Computed values

Mn₃Ir₂Pt₁₀Ga (P4mm), pair arrangement: intermediate; r²SCAN; lattice constant a: 3.880 Å; lattice constant c: 15.68 Å; shortest distance between the two Ir atoms: 3.913 Å
distrontium cuprate (Immm), carbon at the oxygen position (C_O) (next to 2 Cu), 6.67% C doping; r²SCAN; lattice constant a: 3.565 Å; lattice constant b: 3.874 Å; lattice constant c: 12.73 Å; mean distance from the doped site to its 2 nearest neighbours: 1.848 Å; change in volume per atom: 1.264 %
ScPt₂Si₂ (P4/nmm), antimony at the silicon position (Sb_Si) (4-fold site), substitution level 1/16; r²SCAN; lattice constant a: 3.911 Å; lattice constant c: 10.72 Å; mean distance from the doped site to its 4 nearest neighbours: 2.594 Å; change in volume per atom: 1.434 %
TiRuRhZn, (110) film, about 9 Å thick; PBEsol; lattice constant a: 4.303 Å; lattice constant b: 5.908 Å; mean distance to the nearest neighbour: 2.531 Å; height between the outermost atoms: 6.692 Å
Ag₂In₂STe₃ (C2), selenium at the sulfur position (Se_S), substitution level 1/4; r²SCAN; lattice constant a: 13.89 Å; lattice constant b: 6.416 Å; lattice constant c: 6.347 Å; mean distance from the doped site to its 4 nearest neighbours: 2.646 Å; change in volume per atom: 0.865 %
orthorhombic platinum silicide (Pnma), copper at the platinum position (Cu_Pt), 6.25% Cu doping; r²SCAN; lattice constant a: 5.590 Å; lattice constant b: 3.605 Å; lattice constant c: 5.945 Å; mean distance from the doped site to its 10 nearest neighbours: 2.630 Å; change in volume per atom: -0.663 %
Mg7In (Fm-3m), Pb substituting for In, 1 in 8; r²SCAN; lattice constant a: 8.980 Å; mean distance from the doped site to its 12 nearest neighbours: 3.205 Å; change in volume per atom: 0.316 %
ZnSnPSb (Cc); r²SCAN; lattice constant a: 8.466 Å; lattice constant b: 8.469 Å; lattice constant c: 7.298 Å; β of the conventional cell: 125.3 °